Relaxed structures from a DFT study of interstitial C near the interface of amorphous HfO2 on amorphous InGaZn4O7

They can include metastable forms and reference structures, such as a clean host or a free molecule. Learned potentials proposed many of the starting structures, and made any amorphous part.

A periodic cell (CGa11Hf40In11O157Zn44, charge +4), relaxed in r2SCAN:
264
Lattice="11 0 0 0 11 0 0 0 26.5684" pbc="T T T"
O 4.479 8.695 0.232
O 0.144 7.269 0.639
O 2.968 6.55 0.688
In 1.455 2.417 0.916
O 6.566 8.693 0.883
O 9.479 9.499 0.931
Zn 1.975 8.233 0.952
Zn 10.936 10.818 1.018
Zn 7.581 6.717 1.141
C 5.349 8.415 1.154
O 6.17 5.433 1.32
O 5.268 0.009 1.402
Zn 5.275 1.892 1.409
O 1.339 4.431 1.449
O 1.744 10.011 1.404
In 7.659 10.518 1.673
Zn 4.359 5.788 1.949
O 10.767 1.528 2.086
Zn 3.38 10.823 2.117
O 4.964 7.87 2.232
Zn 10.107 8.009 2.249
O 2.671 1.698 2.502
O 5.157 3.391 2.534
Zn 6.873 4.23 2.736
O 8.493 7.099 2.741
O 7.642 1.275 2.825
O 8.828 3.982 2.76
Ga 9.222 2.227 2.97
Zn 1.435 5.173 3.172
O 3.41 5.55 3.641
O 7.072 9.748 3.633
Zn 0.987 1.76 3.711
O 0.118 6.442 3.735
In 3.652 3.17 3.845
Zn 5.463 8.745 3.929
O 4.177 10.32 3.946
O 10.325 9.134 3.97
Zn 6.075 0.449 4.197
In 9.017 5.643 4.157
O 1.677 3.514 4.393
O 10.059 1.817 4.638
O 7.022 4.872 4.614
O 2.269 8.268 4.583
Ga 0.454 7.896 4.811
Zn 8.367 8.833 4.769
Zn 10.283 10.893 4.829
O 5.047 2.052 5.003
Ga 3.374 6.784 5.046
O 1.401 0.257 5.093
Ga 2.836 9.978 5.156
O 5.061 7.518 5.413
Zn 6.381 3.356 5.547
O 8.236 7.164 5.697
Zn 0.973 4.633 5.894
O 10.004 4.92 5.91
Zn 6.529 6.147 6.103
O 8.96 10.294 6.135
Zn 9.595 3.016 6.21
O 6.116 10.838 6.221
O 2.382 5.945 6.39
Ga 1.245 1.353 6.644
O 0.103 7.844 6.603
Zn 4.726 1.178 6.733
O 7.791 2.383 6.728
Zn 5.386 9.056 6.835
Ga 7.744 0.459 6.933
O 5.377 4.608 6.88
O 3.46 9.604 6.856
O 0.523 3.001 6.951
O 2.902 1.147 7.401
In 9.444 6.561 7.364
Zn 10.352 9.527 7.491
O 0.06 0.366 7.652
Zn 3.738 5.187 7.688
O 7.703 5.459 8.023
Zn 1.614 7.309 7.99
O 6.308 8.235 8.297
O 5.275 1.992 8.438
In 6.61 3.629 8.441
Ga 2.682 10.415 8.448
O 7.676 0.215 8.729
Zn 0.699 3.909 8.75
O 10.968 5.749 8.686
O 9.401 8.357 8.772
O 1.342 9.132 8.752
O 3.384 6.862 8.91
O 2.648 4.106 8.965
Zn 3.348 2.297 9.187
Ga 0.24 0.96 9.41
Zn 4.617 8.294 9.474
Zn 5.738 0.548 9.647
In 6.786 6.429 9.633
O 4.2 10.204 9.578
O 2.039 0.737 9.793
O 10.7 2.639 9.792
In 7.716 9.326 9.812
O 5.365 4.881 9.997
Zn 8.287 1.342 10.423
O 7.402 3.119 10.408
Ga 10.376 5.97 10.444
In 10.967 9.023 10.425
O 10.078 10.938 10.355
In 3.33 5.473 10.548
O 8.521 6.141 10.843
O 6.097 8.006 10.828
O 4.123 2.059 11.001
O 0.631 7.161 11.032
O 6.923 10.988 11.092
Zn 5.619 3.32 11.376
O 8.977 8.898 11.512
In 3.334 10.979 11.517
Zn 8.489 4.284 11.616
O 10.489 4.585 11.677
Zn 10.809 2.648 11.762
O 1.581 9.801 11.904
O 2.315 4.572 12.133
O 3.754 6.923 12.072
Zn 2.113 7.97 12.187
O 9.11 1.642 12.283
Zn 9.393 10.679 12.261
Zn 2.797 2.643 12.415
Zn 8.347 7.399 12.547
Ga 5.201 7.971 12.579
O 4.724 9.751 12.563
Zn 6.38 10.805 12.944
O 1.044 1.831 12.964
O 5.157 4.017 13.147
Zn 0.57 5.46 13.098
O 3.74 0.963 13.43
O 6.586 7.041 13.39
O 8.208 4.136 13.537
Zn 3.507 5.095 13.656
Zn 1.042 10.89 13.696
O 6.563 1.637 13.766
O 1.401 7.136 13.77
Ga 8.29 2.307 13.853
Zn 6.505 5.103 13.94
O 9.589 6.673 13.867
O 10.214 9.998 13.868
Zn 10.76 8.152 14.323
O 7.163 9.603 14.275
O 2.976 3.202 14.436
O 10.934 4.278 14.634
Zn 4.084 10.274 14.587
Hf 4.831 2.236 14.68
O 4.531 8.217 14.7
O 2.19 9.744 14.862
Hf 1.141 2.701 14.978
O 9.322 1.547 15.174
Hf 9.289 5.281 15.338
O 3.115 5.776 15.43
Hf 2.582 7.735 15.406
Hf 8.742 10.349 15.36
Hf 6.514 7.858 15.512
O 0.984 0.873 15.609
O 7.266 5.91 15.592
O 4.764 0.686 16.006
O 5.126 3.784 16.027
O 8.475 8.359 16.098
O 8.199 3.784 16.22
O 0.648 7.966 16.154
O 7.532 0.48 16.537
O 10.244 10.026 16.619
O 1.819 3.324 16.818
Hf 1.311 10.291 16.859
O 5.381 6.576 17.009
O 5.878 9.105 17.011
Hf 3.388 4.623 17.079
O 9.812 6.042 17.138
Hf 8.732 2.085 17.196
O 2.9 8.789 17.179
Hf 6.585 4.732 17.344
Hf 10.085 8.061 17.441
Hf 5.841 0.065 17.649
O 1.941 0.697 18.102
O 10.244 3.525 18.064
Hf 4.462 7.941 18.168
O 10.141 1.049 18.298
O 7.237 2.874 18.314
O 2.946 6.22 18.277
Hf 0.906 2.309 18.504
O 4.873 4.272 18.486
O 0.31 9.416 18.649
O 7.668 5.86 18.757
O 8.735 8.675 18.913
O 7.476 0.28 19.005
O 4.728 9.881 18.975
O 5.074 1.5 19.215
O 2.303 3.791 19.237
Hf 9.557 5.106 19.159
O 0.289 6.88 19.353
Hf 9.351 10.619 19.542
O 5.586 7.383 19.828
Hf 1.867 5.71 20.001
Hf 4.167 3.227 20.059
Hf 7.632 7.61 20.196
Hf 7.182 1.992 20.266
O 8.616 3.648 20.375
Hf 1.037 8.769 20.36
O 0.605 2.007 20.529
O 2.749 7.59 20.583
O 2.378 10.301 20.595
Hf 4.333 10.973 20.555
O 10.934 4.683 20.733
O 8.948 1.123 20.845
O 8.986 6.401 20.907
O 5.879 3.426 21.099
O 10.862 10.354 21.057
O 3.311 1.672 21.207
O 3.574 5.063 21.157
O 8.353 9.517 21.31
O 6.152 0.516 21.425
Hf 9.971 2.74 21.546
Hf 4.658 7.387 21.647
Hf 1.55 0.725 21.817
O 4.724 9.423 21.879
O 6.726 7.919 22.111
O 10.891 8.025 22.124
O 1.365 6.02 22.344
Hf 10.232 5.877 22.385
Hf 6.676 9.973 22.568
O 7.857 2.559 22.695
O 5.659 5.918 22.764
Hf 9.874 9.928 22.848
Hf 6.513 4.095 22.923
O 10.796 1.151 22.967
O 1.744 3.337 23.022
Hf 2.946 4.783 23.077
O 1.6 9.768 23.056
O 10.273 3.949 23.191
O 8.245 5.534 23.406
O 3.481 7.282 23.372
Hf 1.45 7.781 23.502
O 4.584 3.562 23.608
O 8.232 10.911 23.551
O 2.276 1.054 23.804
O 8.773 8.346 23.885
Hf 7.095 7.101 24.083
O 5.652 0.814 24.291
Hf 0.455 2.535 24.483
O 6.017 8.987 24.464
Hf 7.757 1.572 24.59
O 10.987 6.777 24.604
Hf 3.899 2.038 24.774
O 10.788 9.664 24.787
O 7.111 3.621 24.943
Zn 9.053 4.235 24.864
O 2.505 5.645 24.933
Hf 1.78 10.52 25.029
O 9.496 2.16 25.133
O 5.605 6.259 25.363
Hf 3.855 7.12 25.415
O 2.24 8.501 25.362
O 2.238 2.968 25.638
O 10.841 4.201 25.734
Hf 9.804 8.135 25.68
O 3.608 0.125 25.78
Hf 5.549 10.46 25.816
O 8.223 6.912 25.93
O 0.707 0.913 26.078
Zn 5.884 4.43 26.221
O 7.319 0.343 26.297
O 4.889 2.763 26.345
Hf 1.052 5.576 26.376

A periodic cell (CGa11Hf40In11O157Zn44), relaxed in r2SCAN:
264
Lattice="11 0 0 0 11 0 0 0 26.5684" pbc="T T T"
O 4.626 8.55 0.364
O 2.961 6.473 0.61
O 0.041 7.187 0.589
O 6.739 8.818 0.65
In 1.455 2.482 0.9
O 9.579 9.482 0.9
Zn 0.027 10.797 1.008
Zn 7.552 6.676 1.111
O 1.862 9.977 1.131
C 5.619 8.527 1.233
O 6.061 5.479 1.328
O 5.299 10.969 1.335
Zn 5.823 1.818 1.433
O 1.289 4.469 1.468
Zn 2.51 8.253 1.536
In 7.814 10.461 1.684
O 10.788 1.542 2.011
Zn 3.429 10.959 1.988
Zn 4.306 5.911 2.074
Zn 10.146 7.936 2.235
O 7.692 1.407 2.379
O 2.613 1.698 2.465
O 5.267 3.212 2.563
O 8.82 4.082 2.637
Zn 6.833 4.255 2.725
O 8.437 7.146 2.699
Ga 9.228 2.318 2.804
O 3.656 7.602 2.931
Zn 1.41 5.106 3.25
Zn 5.288 8.673 3.316
O 6.988 9.819 3.592
Zn 0.927 1.746 3.693
O 3.417 5.235 3.711
O 0.107 6.51 3.654
In 3.654 3.09 3.803
O 10.215 9.156 3.93
O 4.068 10.366 3.865
In 8.993 5.675 4.115
Zn 5.819 0.277 4.32
O 1.599 3.437 4.406
O 9.906 1.839 4.524
O 7.029 4.842 4.588
Ga 3.359 6.899 4.734
Zn 8.229 8.842 4.743
Ga 0.327 7.935 4.826
O 2.091 8.382 4.824
Zn 10.184 10.927 4.77
O 1.318 0.301 5.092
O 5 2.001 5.051
Ga 2.792 10.046 5.156
O 5.07 7.574 5.273
Zn 6.321 3.346 5.534
O 8.182 7.161 5.671
O 10.007 4.949 5.842
Zn 0.999 4.637 5.891
Zn 6.402 6.196 5.922
Zn 9.542 3.051 6.123
O 8.908 10.305 6.116
O 2.38 6.036 6.262
O 6.085 10.821 6.292
Ga 1.185 1.381 6.64
O 10.994 7.842 6.622
O 7.761 2.397 6.724
Zn 5.393 8.97 6.689
Zn 4.671 1.158 6.789
O 3.501 9.719 6.85
Ga 7.716 0.486 6.929
O 0.433 3.016 6.943
O 5.401 4.646 6.874
In 9.403 6.522 7.346
O 2.832 1.205 7.437
Zn 3.695 5.227 7.546
Zn 10.263 9.545 7.45
O 0.036 0.355 7.673
Zn 1.74 7.443 7.728
O 7.771 5.395 8.112
O 6.32 8.25 8.263
In 6.627 3.616 8.415
Ga 2.683 10.459 8.448
O 5.243 2.006 8.477
O 7.691 0.242 8.741
Zn 0.65 3.913 8.726
O 10.848 5.69 8.721
O 1.396 9.123 8.739
O 3.393 6.889 8.842
O 9.394 8.383 8.796
O 2.618 4.14 8.901
Zn 3.322 2.342 9.195
Ga 0.238 0.953 9.421
Zn 4.62 8.328 9.355
Zn 5.752 0.532 9.615
In 6.756 6.422 9.593
O 4.198 10.227 9.6
O 2.033 0.742 9.832
O 10.697 2.628 9.823
In 7.701 9.324 9.797
O 5.334 4.893 10.038
In 10.956 8.982 10.349
Zn 8.276 1.351 10.425
O 7.376 3.112 10.446
O 10.104 10.918 10.387
In 3.292 5.502 10.472
Ga 10.316 5.952 10.455
O 6.057 8.012 10.79
O 8.466 6.151 10.9
O 4.065 2.099 11.04
O 0.567 7.146 11.099
O 6.91 10.992 11.102
Zn 5.579 3.35 11.358
O 8.945 8.901 11.529
In 3.344 10.987 11.519
Zn 8.444 4.283 11.624
O 10.443 4.58 11.719
Zn 10.791 2.648 11.773
O 1.595 9.803 11.939
O 2.288 4.605 12.115
O 3.737 6.883 12.132
Zn 2.098 7.964 12.179
O 9.105 1.625 12.307
Zn 9.405 10.659 12.251
Zn 2.756 2.678 12.404
Zn 8.33 7.394 12.543
Ga 5.206 7.962 12.485
O 4.716 9.732 12.605
Zn 6.383 10.796 12.943
O 1.029 1.845 13.001
Zn 0.592 5.47 13.064
O 5.164 4.014 13.179
O 6.547 7.065 13.408
O 3.741 0.951 13.469
O 8.213 4.14 13.577
Zn 3.52 5.15 13.608
Zn 1.058 10.891 13.686
O 6.566 1.625 13.803
O 1.399 7.151 13.795
Ga 8.288 2.304 13.857
Zn 6.504 5.116 13.948
O 9.56 6.702 13.901
O 10.219 10.014 13.892
Zn 10.761 8.164 14.31
O 7.148 9.616 14.312
O 2.976 3.225 14.422
Zn 4.09 10.276 14.605
Hf 4.826 2.248 14.676
O 10.957 4.307 14.658
O 4.512 8.253 14.813
O 2.182 9.768 14.907
Hf 1.153 2.722 14.991
O 9.322 1.566 15.195
Hf 9.294 5.286 15.334
O 3.127 5.786 15.434
Hf 2.582 7.744 15.427
Hf 8.743 10.36 15.366
Hf 6.503 7.872 15.515
O 0.978 0.903 15.649
O 7.267 5.922 15.603
O 4.778 0.71 16.04
O 5.136 3.786 16.049
O 8.473 8.375 16.112
O 0.642 7.996 16.168
O 8.216 3.801 16.26
O 7.542 0.494 16.552
O 10.231 10.047 16.643
O 1.862 3.333 16.834
Hf 1.303 10.298 16.869
O 5.388 6.565 17.033
O 5.9 9.108 17.041
Hf 3.421 4.643 17.086
O 9.823 6.052 17.139
Hf 8.753 2.088 17.215
O 2.886 8.784 17.223
Hf 6.607 4.74 17.363
Hf 10.077 8.069 17.441
Hf 5.857 0.076 17.665
O 1.964 0.69 18.118
O 10.281 3.532 18.068
Hf 4.472 7.943 18.183
O 10.167 1.059 18.316
O 7.258 2.872 18.335
O 2.975 6.217 18.307
Hf 0.937 2.307 18.517
O 4.901 4.273 18.507
O 0.303 9.417 18.666
O 7.696 5.85 18.771
O 8.743 8.674 18.918
O 7.509 0.282 19.013
O 4.733 9.886 18.984
O 5.099 1.494 19.224
Hf 9.589 5.11 19.172
O 2.329 3.781 19.264
O 0.324 6.869 19.358
Hf 9.382 10.61 19.563
O 5.628 7.399 19.823
Hf 1.885 5.688 20.049
Hf 4.201 3.223 20.078
Hf 7.667 7.626 20.233
Hf 7.223 1.99 20.29
O 8.659 3.646 20.38
Hf 1.067 8.762 20.368
O 0.65 1.992 20.536
O 2.78 7.587 20.602
O 2.409 10.295 20.611
Hf 4.365 10.966 20.574
O 10.969 4.672 20.73
O 8.992 1.125 20.845
O 9.024 6.402 20.922
O 5.912 3.405 21.119
O 10.894 10.346 21.07
O 3.352 1.662 21.226
O 3.619 5.044 21.168
O 8.389 9.51 21.307
O 6.194 0.503 21.42
Hf 10.024 2.738 21.558
Hf 4.705 7.375 21.652
Hf 1.591 0.711 21.858
O 4.752 9.423 21.893
O 6.754 7.94 22.119
O 10.955 8.001 22.1
O 1.417 5.979 22.313
Hf 10.266 5.884 22.425
Hf 6.701 9.993 22.617
O 7.897 2.544 22.682
O 5.756 5.889 22.682
Hf 9.942 9.883 22.878
O 10.841 1.161 22.96
O 1.795 3.299 23.001
Hf 6.57 4.074 22.955
Hf 3 4.747 23.102
O 1.593 9.753 23.067
O 10.328 3.947 23.188
O 3.564 7.207 23.349
O 8.302 5.509 23.41
Hf 1.545 7.741 23.487
O 8.312 10.901 23.544
O 4.643 3.534 23.636
O 2.322 1.013 23.835
O 8.82 8.314 23.858
Hf 7.128 7.075 24.078
O 5.748 0.698 24.223
O 6.044 8.925 24.448
Hf 0.548 2.501 24.492
O 0.017 6.766 24.532
Hf 7.81 1.544 24.615
Hf 3.995 1.977 24.822
O 10.817 9.651 24.816
Zn 9.141 4.2 24.886
O 2.498 5.66 24.879
O 7.188 3.609 24.963
O 9.561 2.143 25.113
Hf 1.839 10.459 25.101
O 5.63 6.166 25.284
O 2.353 8.466 25.274
Hf 3.895 7.095 25.461
O 2.377 2.942 25.642
O 3.701 0.061 25.738
O 10.964 4.156 25.715
Hf 9.844 8.106 25.698
Hf 5.629 10.396 25.841
O 8.239 6.879 25.908
O 0.772 0.93 26.056
O 7.389 0.321 26.261
O 5.098 2.6 26.343
Zn 5.885 4.382 26.254
Hf 1.089 5.636 26.411

A periodic cell (CGa11Hf40In11O157Zn44, charge +3, net moment 1 μB), relaxed in r2SCAN:
264
Lattice="11 0 0 0 11 0 0 0 26.5684" pbc="T T T"
O 4.483 8.687 0.224
O 0.149 7.261 0.619
O 2.975 6.539 0.683
In 1.462 2.414 0.922
O 6.571 8.698 0.865
O 9.488 9.487 0.912
Zn 1.982 8.221 0.955
Zn 10.931 10.82 1.016
Zn 7.588 6.713 1.134
C 5.358 8.406 1.145
O 6.179 5.43 1.299
O 1.759 10.019 1.328
O 5.269 0.01 1.383
Zn 5.295 1.896 1.436
O 1.336 4.431 1.443
In 7.673 10.516 1.671
Zn 4.365 5.742 1.955
O 10.761 1.529 2.072
Zn 3.381 10.825 2.114
O 4.982 7.859 2.221
Zn 10.115 7.997 2.251
O 2.666 1.689 2.504
O 5.114 3.431 2.509
O 8.821 3.993 2.733
Zn 6.861 4.223 2.731
O 8.485 7.108 2.732
O 7.619 1.301 2.782
Ga 9.211 2.236 2.952
Zn 1.426 5.179 3.173
O 3.399 5.555 3.638
O 7.077 9.758 3.625
Zn 0.974 1.764 3.713
O 0.105 6.469 3.697
In 3.644 3.166 3.868
Zn 5.467 8.745 3.922
O 4.175 10.316 3.933
O 10.323 9.144 3.955
In 9.012 5.646 4.145
Zn 6.077 0.448 4.2
O 1.652 3.524 4.375
O 10.039 1.823 4.621
O 7.019 4.873 4.6
O 2.268 8.271 4.569
Ga 0.453 7.905 4.8
Zn 8.368 8.836 4.766
Zn 10.28 10.9 4.821
O 5.061 2.05 4.993
Ga 3.374 6.788 5.043
O 1.397 0.259 5.089
Ga 2.837 9.979 5.154
O 5.066 7.519 5.406
Zn 6.39 3.359 5.551
O 8.236 7.164 5.691
Zn 0.978 4.632 5.893
O 10.01 4.927 5.896
Zn 6.526 6.15 6.092
O 8.966 10.293 6.134
Zn 9.598 3.022 6.2
O 6.121 10.838 6.224
O 2.381 5.953 6.394
Ga 1.252 1.352 6.643
O 0.106 7.846 6.594
Zn 4.733 1.187 6.731
O 7.798 2.386 6.735
Zn 5.398 9.052 6.822
Ga 7.752 0.462 6.929
O 0.523 3 6.949
O 5.39 4.609 6.885
O 3.463 9.594 6.853
O 2.908 1.141 7.403
In 9.451 6.559 7.357
Zn 10.357 9.526 7.479
O 0.074 0.36 7.658
Zn 3.741 5.178 7.679
O 7.722 5.453 8.028
Zn 1.63 7.311 7.969
O 6.325 8.241 8.297
O 5.278 1.989 8.447
In 6.632 3.618 8.437
Ga 2.689 10.412 8.444
O 7.688 0.215 8.729
Zn 0.703 3.909 8.742
O 10.971 5.748 8.692
O 9.419 8.361 8.776
O 1.359 9.121 8.76
O 3.392 6.858 8.915
O 2.653 4.101 8.965
Zn 3.357 2.294 9.187
Ga 0.25 0.958 9.412
Zn 4.625 8.294 9.449
Zn 5.753 0.53 9.628
In 6.786 6.42 9.625
O 4.207 10.201 9.581
O 2.048 0.731 9.799
O 10.711 2.638 9.798
In 7.724 9.318 9.803
O 5.368 4.875 10.013
Zn 8.293 1.339 10.419
O 7.408 3.113 10.421
Ga 10.375 5.965 10.444
In 10.971 9.014 10.414
O 10.092 10.937 10.365
In 3.334 5.468 10.545
O 6.087 7.996 10.825
O 8.519 6.142 10.852
O 4.114 2.065 11.016
O 0.621 7.157 11.058
O 6.928 10.982 11.092
Zn 5.618 3.318 11.372
O 8.975 8.897 11.515
In 3.343 10.978 11.514
Zn 8.488 4.282 11.617
O 10.485 4.583 11.686
Zn 10.811 2.647 11.762
O 1.591 9.797 11.916
O 2.307 4.574 12.136
O 3.755 6.893 12.117
Zn 2.118 7.963 12.189
O 9.114 1.638 12.289
Zn 9.396 10.674 12.257
Zn 2.793 2.648 12.414
Zn 8.347 7.394 12.541
Ga 5.208 7.964 12.556
O 4.723 9.742 12.573
Zn 6.384 10.8 12.939
O 1.044 1.833 12.974
Zn 0.583 5.46 13.09
O 5.164 4.012 13.156
O 3.743 0.957 13.442
O 6.582 7.046 13.399
O 8.214 4.138 13.547
Zn 3.519 5.115 13.641
Zn 1.049 10.889 13.691
O 6.566 1.631 13.772
Ga 8.291 2.305 13.849
O 1.4 7.141 13.78
Zn 6.508 5.105 13.94
O 9.581 6.68 13.878
O 10.216 10.003 13.874
Zn 10.76 8.155 14.318
O 7.157 9.606 14.286
O 2.981 3.207 14.437
O 10.943 4.285 14.642
Zn 4.088 10.273 14.591
Hf 4.833 2.237 14.677
O 4.527 8.228 14.733
O 2.189 9.752 14.876
Hf 1.147 2.706 14.978
O 9.318 1.551 15.18
Hf 9.292 5.281 15.335
O 3.12 5.78 15.429
Hf 2.583 7.738 15.411
Hf 8.741 10.353 15.359
Hf 6.511 7.86 15.513
O 0.979 0.882 15.62
O 7.267 5.912 15.596
O 4.769 0.692 16.015
O 5.132 3.784 16.033
O 8.473 8.364 16.102
O 8.202 3.789 16.232
O 0.646 7.977 16.159
O 7.534 0.482 16.543
O 10.238 10.033 16.626
O 1.829 3.326 16.822
Hf 1.307 10.293 16.859
O 5.383 6.571 17.016
O 5.883 9.104 17.021
Hf 3.396 4.626 17.073
O 9.813 6.045 17.138
Hf 8.735 2.086 17.199
O 2.894 8.787 17.193
Hf 6.589 4.733 17.346
Hf 10.08 8.064 17.438
Hf 5.844 0.066 17.652
O 1.945 0.694 18.107
O 10.251 3.527 18.065
Hf 4.463 7.941 18.17
O 10.145 1.053 18.302
O 7.239 2.872 18.318
O 2.949 6.215 18.28
Hf 0.912 2.308 18.504
O 4.877 4.272 18.489
O 0.303 9.418 18.652
O 7.673 5.861 18.762
O 8.735 8.674 18.915
O 7.481 0.279 19.009
O 4.729 9.88 18.979
O 5.075 1.498 19.217
O 2.305 3.786 19.246
Hf 9.564 5.108 19.16
O 0.296 6.879 19.354
Hf 9.357 10.617 19.542
O 5.591 7.384 19.828
Hf 1.871 5.705 20.006
Hf 4.171 3.224 20.059
Hf 7.637 7.61 20.2
Hf 7.189 1.99 20.271
O 8.623 3.649 20.374
Hf 1.041 8.766 20.358
O 0.613 2.004 20.529
O 2.755 7.59 20.582
O 2.382 10.299 20.596
Hf 4.337 10.972 20.558
O 10.941 4.682 20.731
O 8.956 1.122 20.843
O 8.994 6.402 20.911
O 5.883 3.423 21.098
O 10.868 10.354 21.058
O 3.317 1.669 21.215
O 3.581 5.061 21.156
O 8.358 9.515 21.309
O 6.158 0.513 21.424
Hf 9.981 2.74 21.545
Hf 4.663 7.386 21.646
Hf 1.555 0.721 21.823
O 4.726 9.423 21.884
O 6.728 7.922 22.11
O 10.903 8.026 22.116
O 1.373 6.016 22.337
Hf 10.239 5.878 22.393
Hf 6.678 9.975 22.576
O 7.859 2.554 22.685
O 5.67 5.914 22.748
Hf 9.88 9.924 22.847
Hf 6.52 4.092 22.922
O 10.799 1.152 22.962
O 1.751 3.334 23.022
Hf 2.954 4.778 23.077
O 1.611 9.768 23.06
O 10.279 3.948 23.186
O 8.251 5.53 23.402
O 3.489 7.271 23.369
Hf 1.461 7.779 23.497
O 8.242 10.911 23.546
O 4.592 3.558 23.608
O 2.271 1.052 23.81
O 8.78 8.343 23.876
Hf 7.1 7.098 24.08
O 5.664 0.795 24.275
Hf 0.466 2.525 24.486
O 6.027 8.979 24.463
Hf 7.76 1.566 24.591
O 10.987 6.771 24.58
Hf 3.908 2.029 24.776
O 10.794 9.657 24.78
O 7.121 3.616 24.936
Zn 9.062 4.228 24.86
O 2.511 5.636 24.929
Hf 1.786 10.513 25.045
O 9.501 2.158 25.124
O 5.608 6.245 25.344
Hf 3.861 7.11 25.418
O 2.245 8.487 25.353
O 2.255 2.962 25.643
O 10.852 4.194 25.723
Hf 9.81 8.131 25.678
O 3.62 0.118 25.763
Hf 5.559 10.455 25.82
O 8.227 6.908 25.919
O 0.706 0.919 26.065
Zn 5.893 4.415 26.22
O 7.333 0.334 26.284
O 4.922 2.731 26.336
Hf 1.061 5.569 26.376
